{"compound": "m-hafnium oxide", "system": "Fe at an interstitial site, charge +1, spin 3/2, about Ci symmetry, nucleus: O with 4 Hf at 2.16 to 2.26 Å, 3.11 Å from the atom with the most spin, mean of 2 alike", "method": "HSE", "Fermi contact hyperfine coupling a_iso of ¹⁷O [MHz]": 1.33, "¹⁷O axial hyperfine parameter b with A∥ = a + 2b [MHz]": -0.17, "Voronoi spin population of the atom [electrons]": -0.010, "integrated p spin density inside the atomic PAW sphere [electrons]": -0.004}
{"compound": "α-quartz silica", "space_group": "P3_221", "system": "Au substituting for Si, charge +1, spin 1, about C1 symmetry, nucleus: O with 2 Si at 1.60 to 1.62 Å, 4.21 Å from the atom with the most spin", "method": "r2SCAN on HSE06 geometries", "remark": "in a test radical the isotropic part was over 25% off the all-electron value", "Fermi contact hyperfine coupling a_iso of ¹⁷O [MHz]": -1.89, "¹⁷O axial hyperfine parameter b with A∥ = a + 2b [MHz]": -4.30}